## krypton difluoride in Fm-3m, pressure: 4 GPa
HSE06+D3(BJ) results
remark: doubtful: a missing or small moment may come from starting with too little spin, or none
theoretical band gap: 0.0 eV

## MgHg2Zn2Se5 in R3m, constrained to the CdHg2Zn2Se5 lattice
DFT (PBEsol) results
incompressibility: 50 GPa

## HfTiN in P4/nmm
DFT-LDA results
density of states within about 0.2 eV of the Fermi energy: 0.532 states/eV per atom

## Ni6Al5Si in Cmmm
r2SCAN meta-GGA results
formation energy: -0.6 eV atom⁻¹

## C4Cl6 in C2/m
DD-PBE0 results
theoretical band gap: 7.7 eV

## LaSH in P-6m2, pressure: 12 GPa
HSE06 hybrid DFT results
CBM effective mass: 0.32 m0

## ZrMn2Zn3 in P4/mmm, (001) plane strained biaxially by -3%
DFT-LDA results
net magnetization: 0.0 μB per atom

## Rb4Ta3NbO12 in Im-3m
DFT (PBEsol) results
formation energy: -2.6 eV atom⁻¹